First-principles data

When monoclinic Ti₂FeCsO₆ [C2/c, monoclinic] is calculated with r2SCAN+U, the m_h* along b is 9.7 mₑ, the hole mass 6° off the a-axis is 13 mₑ and the hole mass 6° off the ab-plane normal is 31 mₑ.

When Tl2HgUCl6 [P1] is calculated with r2SCAN+U, the m*_h (22° off [111̄]) is 10 mₑ, the m*_h (15° off [11̄1̄]) is 19 mₑ and the m*_h (8° off [101]) is 26 mₑ.

When TlGa2Cl8 [C2/m] is calculated with r2SCAN+rVV10, the hole mass 18° off the a-axis is 4.7 mₑ, the m_h* along b is 7.3 mₑ and the hole mass 18° off the ab-plane normal is 22 mₑ.

We ran r2SCAN+rVV10 on monoclinic NpCa₂Tl₃Se₆ [C2/m, monoclinic] and found that its hole mass 6° off the ab-plane normal is 0.37 mₑ, its hole mass 6° off the a-axis is 0.89 mₑ and its m_h* along b is 1.2 mₑ.

When LaFeWO6 [Pc] is calculated with r2SCAN+U, the hole effective mass along the a axis is 3.4 mₑ, the m_h* along b is 4.7 mₑ and the hole effective mass perpendicular to the ab plane is 9.0 mₑ.

We ran r²SCAN on monoclinic IrRu₁₁Ba₂₀O₄₈ [Pm, monoclinic] and found that its m_h* along b is 3.9 mₑ.

When tetragonal PtBaBr₄ [I4̄m2, tetragonal] is calculated with r2SCAN+rVV10, the effective mass of holes in the a–b plane is 8.4 mₑ and the c-axis hole mass m_h,c is 1.8 mₑ.

When monoclinic VSn₂Br₆ [P2₁/c, monoclinic] is calculated with r2SCAN+U+rVV10, the hole mass 5° off the ab-plane normal is 7.3 mₑ, the m_h* along b is 8.0 mₑ and the hole mass 5° off the a-axis is 12 mₑ.

We ran r2SCAN+rVV10 on rhombohedral Np₃MnRb₂S₈ [R3m, rhombohedral] and found that its effective mass of holes in the a–b plane is 2.4 mₑ and its c-axis hole mass m_h,c is 14 mₑ.

We ran r2SCAN+rVV10 on tetragonal SnMnHgCuSe₄ [I4̄, tetragonal] and found that its effective mass of holes in the a–b plane is 0.42 mₑ and its c-axis hole mass m_h,c is 1.7 mₑ.

We ran r2SCAN+rVV10 on monoclinic K₂GeTe₄ [P2₁/c, monoclinic] and found that its m*_h (7° off [101̄]) is 1.4 mₑ, its m_h* along b is 1.5 mₑ and its m*_h (8° off [101]) is 4.2 mₑ.

When tetragonal CsSH [I4/m, tetragonal] is calculated with r2SCAN+rVV10, the effective mass of holes in the a–b plane is 2.9 mₑ and the c-axis hole mass m_h,c is 0.78 mₑ.

When monoclinic AlLiCl₄ [P2₁/c, monoclinic] is calculated with r²SCAN, the hole mass 3° off the a-axis is 8.7 mₑ, the m_h* along b is 11 mₑ and the hole mass 3° off the ab-plane normal is 22 mₑ.

When monoclinic TiMnRbCl₆ [C2/c, monoclinic] is calculated with r2SCAN+U+rVV10, the hole effective mass along the a axis is 2.9 mₑ and the hole effective mass perpendicular to the ab plane is 32 mₑ.

When Na3Mg2F7 [I4/mmm] is calculated with r²SCAN, the effective mass of holes in the a–b plane is 8.0 mₑ and the c-axis hole mass m_h,c is 4.9 mₑ.

When monoclinic NbInSr₂O₆ [C2/m, monoclinic] is calculated with r²SCAN, the effective hole mass along a direction tilted 3° from the c axis is 1.9 mₑ, the m_h* along b is 2.1 mₑ and the valence-band hole effective mass at an angle of 3° to the reciprocal axis a* is 5.3 mₑ.

When monoclinic TcTl₂Br₂F₄ [C2/m, monoclinic] is calculated with r2SCAN+rVV10, the m_h* along b is 1.6 mₑ, the m*_h (19° off [101̄]) is 9.7 mₑ and the m*_h (25° off [101]) is 25 mₑ.

We ran r2SCAN+rVV10 on NaCu2TaSe4 [P-42m] and found that its effective mass of holes in the a–b plane is 0.55 mₑ.

When TlAlBr4 [P2/c] is calculated with r2SCAN+rVV10, the m*_h (18° off [101]) is 2.0 mₑ, the m_h* along b is 4.0 mₑ and the m*_h (6° off [101̄]) is 13 mₑ.

When monoclinic PIO₄ [C2/c, monoclinic] is calculated with r²SCAN, the m*_h (12° off [101]) is 1.6 mₑ, the m_h* along b is 2.8 mₑ and the m*_h (12° off [101̄]) is 4.9 mₑ.

When rhombohedral InNdBa₃S₆ [R3̄c, rhombohedral] is calculated with r2SCAN+rVV10, the effective mass of holes in the a–b plane is 1.9 mₑ and the c-axis hole mass m_h,c is 3.2 mₑ.

We ran r²SCAN on CaHfO3 [P4/mbm] and found that its effective mass of holes in the a–b plane is 0.76 mₑ and its c-axis hole mass m_h,c is 9.8 mₑ.

We ran r²SCAN on tetragonal Sr₄Li₂Si₄ON₈ [P4/mnc, tetragonal] and found that its effective mass of holes in the a–b plane is 2.4 mₑ and its c-axis hole mass m_h,c is 0.58 mₑ.

We ran r²SCAN on monoclinic CaHgSiO₄·H₂O [Cc, monoclinic] and found that its valence-band hole effective mass at an angle of 17° to the reciprocal axis a* is 3.3 mₑ, its effective hole mass along a direction tilted 17° from the c axis is 8.9 mₑ and its m_h* along b is 15 mₑ.